r²SCAN predicts that a neutral Pt vacancy (VPt) in Ge1 Pd2 Pt2 Si1 in No. 47 (24-atom simulation cell) has a density of states within about 0.4 eV of the Fermi level of 0.327 states/eV per atom. PBE predicts that S replacing P (SP) in Cu2 Li1 P2 in No. 139 (10% S doping) has a density of states within about 0.4 eV of the Fermi level of 0.199 states/eV per atom. r²SCAN gives a neutral Nb vacancy (VNb) (site 1 of 4) in Hf1 N6 Nb4 Ta1 in No. 38 (24-atom simulation cell) a density of states within about 0.4 eV of the Fermi level of 0.263 states/eV per atom. r²SCAN gives Al3 Cu1 Ti2 in No. 8 a density of states within about 0.4 eV of the Fermi level of 0.654 states/eV per atom.